Simulation summary

Ca3Ge2As4 (P21/c) by r2SCAN + spin-orbit coupling → valence-band spin-splitting energy 0.00 meV, coefficient α of the SOC-induced valence-band spin splitting 0.00 eV Å, magnitude of the conduction-band spin splitting 0.00 meV, conduction band spin splitting parameter αc 0.00 eV Å
MgIn₂Sn₃ (No. 65) by DFT (r2SCAN) → density of states at the Fermi level with spin-orbit coupling 0.44 per eV per atom
Ag₂(HF)₂(HF₂)F₂ (No. 15) by hybrid DFT (HSE06) → calculated minimum direct band gap 0.78 eV
Cs₂K₂Cd₃O₅ (No. 2) by DFT (r2SCAN) → number of electrons in occupied 5p states per Cs atom 5.9, Cs 5p-band center vs. VBM (occupied states) -8.11 eV, number of electrons in occupied 3p states per K atom 6.0, K 3p-band center vs. VBM (occupied states) -12.74 eV, number of electrons in occupied 4d states per Cd atom 10, Cd 4d-band center vs. VBM (occupied states) -6.66 eV
CsTmMnTe₃ (No. 63) by r2SCAN+rVV10 → Vzz(Cs) 4.18 ×10²¹ V/m², EFG asymmetry (Cs) 0.30, unsigned quadrupole coupling constant (QCC) of Cs 0.347 MHz, max. NQR freq. (Cs) 0.074 MHz, Vzz(Mn) -2.34 ×10²¹ V/m², EFG asymmetry (Mn) 0.21
Hf₂Cr₃Fe (No. 12) by DFT (r2SCAN) → Hf 5d projected DOS at the Fermi level (states/eV per Hf atom) 0.42, Cr 3d projected DOS at the Fermi level (states/eV per Cr atom) 0.60, Fe 3d projected DOS at the Fermi level (states/eV per Fe atom) 0.34
CaMgGa₃ (No. 63) by DFT (r2SCAN) → interband part of Im ε(ω) at a photon energy of 3 eV 17, interband part of Im ε(ω) at a photon energy of 5 eV 5.7
CsCl-type YTl (Pm-3m) by DFT (r2SCAN) → density of states at the Fermi level with spin-orbit coupling 0.68 per eV per atom
KAmS2 (R-3m) by r2SCAN+rVV10 → plasma frequency ωp 1.43 eV, vF,rms 1.86 ×10⁵ m/s, figure of merit ρ0λ 51.3 ×10⁻¹⁶ Ω m², minimum plasma frequency 0.39 eV, maximum plasma frequency 1.73 eV, resistivity–mean free path product along the best axis 36.0 ×10⁻¹⁶ Ω m²
CaLa₂Ag₉ (No. 166) by DFT (r2SCAN) → bare conduction-electron plasma energy Ep 3.20 eV, lowest principal unscreened plasma frequency 2.65 eV, lowest volume plasmon energy Ep 9.00 eV, Q_LSP (−ε′/ε″) at 633 nm 1.0, solar absorptivity of the opaque material 29 %, fraction of daylight transmitted by a 10-nm-thick film 35 %
Bi2CrO6 (Aea2) by DFT (r2SCAN) → atomic volume 13.8 A^3/atom
CoRh2Al8 (Immm) by DFT (r2SCAN) → Vzz(Co) -1.98 ×10²¹ V/m², EFG asymmetry (Co) 0.08, unsigned quadrupole coupling constant (QCC) of Co 20.2 MHz, max. NQR freq. (Co) 4.32 MHz, Vzz(Rh) -3.97 ×10²¹ V/m², EFG asymmetry (Rh) 0.57
BaIrV2O8 (P-3) by DFT (r2SCAN) → number of electrons in occupied 5p states per Ba atom 5.9, Ba 5p-band center vs. VBM (occupied states) -11.86 eV, number of electrons in occupied 5d states per Ir atom 6.5, Ir 5d-band center vs. VBM (occupied states) -3.68 eV, number of electrons in occupied 3d states per V atom 3.0, V 3d-band center vs. VBM (occupied states) -4.43 eV
Ba₂Co₂ClF₇ (No. 11) by r2SCAN+U → Co–F nearest-neighbor distance 2.00 Å, Co–Cl nearest-neighbor distance 2.52 Å, Ba–F nearest-neighbor distance 2.64 Å
Lu(TeO3)Br (Pnma) by DFT (r2SCAN) → formation energy per atom -2.21 eV atom⁻¹
SrHfZr2N4 (R3m) by DFT (r2SCAN) → calculated Eg (with SOC) 0.00 eV